formula  space group  case  method  computed VBM–CBM gap [eV]
orthorhombic ordered Mg0.75Zn0.25O  Cmmm  biaxially strained by -1% in the (001) plane  B3LYP  5.83